Computed values

Ag-Cu-In compound AgCu8In3 in P3m1, no. 156, neutral missing In atom (next to 12 Cu and 4 In), 36-atom cell / HSE03 / DOS near E_F (about ±0.4 eV): 0.286 states/eV per atom
Co1 Ni1 Pd1 Pt3 Si6 in Pm, no. 6 / r2SCAN meta-GGA / Debye temperature derived from elastic moduli: 392.4 K
ordered Rb0.75K0.25Na0.5Li0.5Te in Fmm2, no. 42 / r2SCAN meta-GGA / E_f: -1.22 eV/atom
In-Sn-Bi compound In3SnBi in P-1, no. 2, Pb substitutional on Sn, 1 in 6 / DFT (PBEsol) / DOS near E_F (about ±0.4 eV): 0.465 states/eV per atom
Y-Rh-Au compound Y2Rh2Au in P4/mbm, no. 127 / MACE-MPA-0 (machine-learned potential) / lowest zone-center optical phonon frequency (negative if imaginary): 50.81 cm^-1
Cr-W-Mn-Rh compound CrWMn2Rh12 in I4/mmm, no. 139 / DFT (PBEsol) / DOS near E_F (about ±0.4 eV): 0.929 states/eV per atom / spin polarization around the Fermi energy: 30.81 % / maximum atom-resolved spin moment: 3.101 μB / E_mix (ref. CrMnRh6 and WMnRh6, both P4/mmm): 2.952 meV/atom
RhPd3Te6 (rhodium palladium telluride) in R3, no. 146, Br substitutional on Te (site 2 of 2), 1 in 18 / DFT (PBEsol) / c-axis length: 16.23 Å / average distance from the dopant site to its 4 nearest neighbors: 2.819 Å / change in average atomic volume: -0.493 %
Ti3InN (titanium indium nitride) in Cmmm, no. 65, B substitutional on N, 1 in 6 / r²SCAN+SOC (remark: doubtful: it includes the strain energy of another functional's geometry) / substitution energy: 3.01 eV
In3 P1 Sb2 in Cm, no. 8 / DFT (PBEsol) / cell volume per atom: 31.3 Å^3/atom
Sn2TiO4 in P42/mbc, Mo substituting for Sn, 1 in 8 / r2SCAN meta-GGA / c-axis length: 5.949 Å / average distance from the dopant site to its 3 nearest neighbors: 1.962 Å / change in average atomic volume: -1.633 %
Mg-Ir-Zn compound MgIrZn in I4mm, no. 107, (110) slab, 8.9 Å film / DFT (PBEsol) / DOS near E_F (about ±0.2 eV): 0.603 states/eV per atom
Pd-Au-Ag compound PdAu4Ag4 in I4/mmm, no. 139, (110) slab, 12.2 Å film / r2SCAN meta-GGA / DOS near E_F (about ±0.2 eV): 0.250 states/eV per atom
Se5 Si1 Y5 in C2/m, no. 12, (100) slab, 12.1 Å film / HSE06 hybrid DFT (remark: doubtful) / work function: 3.25 eV
B2 TiRu in Pm-3m, no. 221, Fe substitutional on Ru, 1 in 16 / HSE06 hybrid DFT / substitution energy: 2.13 eV
GaO (gallium monoxide) in Immm, no. 71, (010) slab, 6.0 Å film / HSE06 hybrid DFT / E_surf: 0.53 J m⁻²
ordered Sc0.2In0.8N, (100)-oriented film, about 7 Å thick ({310} on the underlying cubic axes), with Al for the outermost In / HSE06 hybrid DFT / calculated lowest direct band-gap energy E_dir: 1.742 eV